When aniline adsorbed on α-cristobalite SiO2(101) with 4.9 Si-H per nm² (1.63 nm² cell, gas at 10 Pa) is calculated with transition-state theory on optB88-vdW//r2SCAN+rVV10 (remark: not checked against measurements), the log10 of the equilibrium fractional coverage by the intact molecule, ignoring reactions (250 °C) is -7.7.

We ran transition-state theory on optB88-vdW//r2SCAN+rVV10 on MoCl5 adsorbed on a full inhibitor layer of dichlorodimethylsilane (bound by SiMe2Cl2 → SiC2H6* + 2 Cl*; 2.0 per nm²), less one molecule per cell, on clean (110) surface of tungsten (1.48 nm² slab cell, gas phase at 10 Pa) (remark: not checked against measurements; the inhibitors move aside, over an unknown barrier; with estimated vibrations) and found that its log10 of the equilibrium fractional coverage by the intact molecule, ignoring reactions (400 °C) is 0.0.

When tricarbonyl(trimethylenemethane)ruthenium adsorbed on a full inhibitor layer of butanethiol (bound by BuSH → C4H9S* + ½ H2; 5.6 per nm²) on bare TiN(100) (1.78 nm² cell, gas at 10 Pa) is calculated with transition-state theory on r2SCAN+rVV10 (remark: not checked against measurements; its electronic state is in doubt; the reference layer relaxed to a lower form; with estimated vibrations), the log10 of the equilibrium fractional coverage by the intact molecule, ignoring reactions (250 °C) is -11.5.

When (1,3-cyclohexadiene)(p-cymene)ruthenium adsorbed on amorphous HfO2 with 6.7 OH per nm² (1.19 nm² cell, gas at 10 Pa) is calculated with transition-state theory on ωB97M-V//r2SCAN+rVV10 (remark: not checked against measurements; one patch of a glass that a learned potential made), the log10 of the equilibrium fractional coverage by the intact molecule, ignoring reactions (250 °C) is -0.3.